First-principles data

According to r2SCAN, Li2Y (space group Fd-3m) (remark: doubtful: the average over energy may be far from the value at the Fermi level itself, and can even change the other way) has an electronic DOS in a window of about ±0.4 eV centered on the Fermi energy of 0.844 states/eV per atom.
At the RPBE level, a neutral Sn interstitial in SnSi2Ge3 (space group P3m1) (24-atom cell) shows an electronic DOS in a window of about ±0.4 eV centered on the Fermi energy of 0.271 states/eV per atom.
At the WC level, boron on the carbon site (B(C)) (site 1 of 5) in Hf2WTi2C5 (space group R3m) (20% B) shows an electronic DOS in a window of about ±0.4 eV centered on the Fermi energy of 0.302 states/eV per atom.
At the LDA level, a neutral nitrogen vacancy (V(N)) in Ti2CN (space group R-3m) (28-atom cell) shows an electronic DOS in a window of about ±0.4 eV centered on the Fermi energy of 0.303 states/eV per atom.
According to r2SCAN, a neutral indium-on-manganese antisite defect (In(Mn)) in InMnO3 (space group P63/mmc) (30-atom cell) (remark: not the ground state) has an electronic DOS in a window of about ±0.4 eV centered on the Fermi energy of 0.073 states/eV per atom, a spin polarization near EF of 92.51 %, a net μ_spin per cell of 20 μB and a maximum spin magnetic moment on a single atom of 3.227 μB.
At the PBEsol level, Zn3PbSn2As5P (space group I212121) shows an electronic DOS in a window of about ±0.4 eV centered on the Fermi energy of 0.073 states/eV per atom.
At the PBEsol level, a neutral cobalt-on-iridium antisite defect (Co(Ir)) in IrCoNiSi6 (space group Imm2) (36-atom cell) shows an electronic DOS in a window of about ±0.4 eV centered on the Fermi energy of 0.259 states/eV per atom.
At the PBE level, TiPt2NiSi4 (space group Pm) shows an electronic DOS in a window of about ±0.4 eV centered on the Fermi energy of 0.536 states/eV per atom.
At the PBEsol level, gallium on the silicon site (Ga(Si)) (site 1 of 2) in TaSiC2 (space group P3m1) (1 in 8) shows an electronic DOS in a window of about ±0.4 eV centered on the Fermi energy of 0.220 states/eV per atom.
According to PBEsol, a neutral interstitial oxygen atom (O(i)) in ordered Hf0.5Zr0.5N (space group P-6m2) (36-atom cell) has an electronic DOS in a window of about ±0.4 eV centered on the Fermi energy of 0.248 states/eV per atom.
At the revPBE level, W substituting for Nb in TaNbAl6 (space group P4/mmm) (1 in 4) shows an electronic DOS in a window of about ±0.4 eV centered on the Fermi energy of 0.176 states/eV per atom.
According to PBEsol, Ag substituting for Co in half-Heusler MnCoSb (space group F-43m) (1 in 8) has an electronic DOS in a window of about ±0.4 eV centered on the Fermi energy of 0.607 states/eV per atom, a net μ_spin per cell of 26.53 μB and a maximum spin magnetic moment on a single atom of 3.608 μB.
At the PBE level, a sheet of TaMoSe4 (remark: doubtful) shows an electronic DOS in a window of about ±0.4 eV centered on the Fermi energy of 0.510 states/eV per atom.
At the AM05 level, Ag3Cu3Sn2 (space group Pm) shows an electronic DOS in a window of about ±0.4 eV centered on the Fermi energy of 0.242 states/eV per atom.
According to PBE, TiTaCo6 (space group P4/mmm) has an electronic DOS in a window of about ±0.4 eV centered on the Fermi energy of 1.092 states/eV per atom.
According to PBEsol, a neutral Ni-on-Mn antisite (next to 8 Ni and 4 Pt) in Mn2Pt3Ni3 (space group P4mm) (32-atom cell) has an electronic DOS in a window of about ±0.4 eV centered on the Fermi energy of 1.032 states/eV per atom, a spin polarization near EF of -3.54 %, a net μ_spin per cell of 34.8 μB and a maximum spin magnetic moment on a single atom of 3.435 μB.
At the MS2 level, phosphorus on the carbon site (P(C)) (site 2 of 3) in Ta3NbC3 (space group R3m) (1 in 12) shows an electronic DOS in a window of about ±0.4 eV centered on the Fermi energy of 0.361 states/eV per atom.
According to PBEsol, Nb3CN2 (space group Amm2) has an electronic DOS in a window of about ±0.4 eV centered on the Fermi energy of 0.262 states/eV per atom.
At the WC level, Ti8CN7 (space group Cmmm) shows an electronic DOS in a window of about ±0.4 eV centered on the Fermi energy of 0.390 states/eV per atom.
At the PBE level, Hf substituting for Ti (site 1 of 3) in TiMoN2 (space group P-6) (11.1% Hf) shows an electronic DOS in a window of about ±0.4 eV centered on the Fermi energy of 0.194 states/eV per atom.
At the PBE level, chlorine on the sulfur site (Cl(S)) in nickel subsulphide (space group R32) (under -3% of biaxial strain in the (0001) plane, 25% Cl) shows an electronic DOS in a window of about ±0.4 eV centered on the Fermi energy of 0.649 states/eV per atom.
At the PBE level, Nb substituting for Re in ReO3 (space group P6322) (under +1.5% of biaxial strain in the (0001) plane, 8.33% Nb) shows an electronic DOS in a window of about ±0.4 eV centered on the Fermi energy of 0.253 states/eV per atom.
According to r2SCAN, gold on the platinum site (Au(Pt)) in damiaoite (PtIn2) (1 in 8) has an electronic DOS in a window of about ±0.4 eV centered on the Fermi energy of 0.390 states/eV per atom.
At the PBE level, zinc on the copper site (Zn(Cu)) (site 2 of 2) in Cu3AsSe4 (space group I-42m) (8.33% Zn) shows an electronic DOS in a window of about ±0.4 eV centered on the Fermi energy of 0.442 states/eV per atom.
At the r2SCAN level, LiMgCo12P8 (space group P-6m2) shows an electronic DOS in a window of about ±0.4 eV centered on the Fermi energy of 0.531 states/eV per atom and a mixing energy relative to MgCo6P4 and LiCo6P4 in the P-6m2 structure of -1.753 meV per atom.
According to WC, a neutral bismuth interstitial (Bi(i)) in NaBi (space group P4/mmm) (32-atom cell) has an electronic DOS in a window of about ±0.4 eV centered on the Fermi energy of 0.383 states/eV per atom.
According to PBEsol, indium on the tin site (In(Sn)) in Ti2Sn (space group P63/mmc) (8.33% In) (remark: doubtful: the average over energy may be far from the value at the Fermi level itself, and can even change the other way) has an electronic DOS in a window of about ±0.4 eV centered on the Fermi energy of 0.911 states/eV per atom.
According to r²SCAN+rVV10, arsenic on the sulfur site (As(S)) (site 1 of 2) in Sn2S2SeTe (space group P3m1) (12.5% As) has an electronic DOS in a window of about ±0.4 eV centered on the Fermi energy of 0.281 states/eV per atom.
At the PBE+D3(BJ) level, ordered Zn0.25Cd0.75O (space group Pm-3m) (remark: doubtful) shows an electronic DOS in a window of about ±0.4 eV centered on the Fermi energy of 0.049 states/eV per atom.
According to PBE, N substituting for O (2-fold site) in PbCaTa2O6 (space group I-42m) (8.33% N) has an electronic DOS in a window of about ±0.4 eV centered on the Fermi energy of 0.303 states/eV per atom.
According to PBE, delafossite PtCoO2 has an electronic DOS in a window of about ±0.4 eV centered on the Fermi energy of 0.208 states/eV per atom.
According to PBEsol, phosphorus on the selenium site (P(Se)) in ZrTiCSe (space group R3m) (1 in 7) has an electronic DOS in a window of about ±0.4 eV centered on the Fermi energy of 0.363 states/eV per atom.